When the (103) facet of Pd3Se4 [#12] is calculated with DFT-LDA, the surface energy is 0.7 J/m2.
We ran r2SCAN+U on Mg14CdMnO16 [P4/mmm] and found that its volume is 10 Å³/atom.
We ran GGA-PBEsol on the (103) facet of NbV3O [#123] (remark: perhaps lowered by a distortion) and found that its surface energy is 3.0 J/m2.
We ran r2SCAN meta-GGA on BaGe2P2 [R-3m] and found that its energy of formation is -0.4 eV/atom.
When Na2PdSn [#216] is calculated with r2SCAN+rVV10, the volume is 20 Å³/atom.
When the (10-10) facet of SrNiH3 [#194] (NM calculation) is calculated with r2SCAN meta-GGA (remark: perhaps lowered by a distortion), the surface energy is 0.8 J/m2.
We ran the Bethe-Salpeter equation (on r2SCAN's bands) on tin tungstate [#2] and found that its binding energy of the lowest singlet exciton by the Bethe-Salpeter equation is 0.450 eV, its height of the first bright exciton above the lowest singlet is 0.000 meV, its separation of the lowest singlet from the first that isn't dark is 0.000 meV, its total oscillator strength of the first bright exciton is 1.65 per nm³, its best-polarised oscillator strength of the first bright exciton is 5.0 per nm³ and its height of the lowest singlet exciton above the lowest triplet is 105.1 meV.
We ran r2SCAN+rVV10 on the (100) surface of LiBiO2 [P21/c] and found that its ionization energy is 5.3 eV.
We ran r2SCAN meta-GGA on the (113) facet of TiFeRuSi [#129] (NM calculation) and found that its surface energy is 3.0 J/m2.
We ran r2SCAN+rVV10 on Rb2MgI4 [#62] (NM calculation) and found that its density is 3.72 g/cm³ and its cohesive energy is 2.80 eV/atom.
When Sn2SbO6 [P42/mnm] is calculated with r2SCAN+rVV10, the energy of formation is -1.7 eV/atom.
When CuBe4 [#11] is calculated with r2SCAN meta-GGA, the net moment is 0.0 μB/atom.